A15 Mo3Os by DFT-PBEsol (remark: doubtful) → electron-phonon coupling strength λ 1.379, electron MFP at 300 K 1.405 nm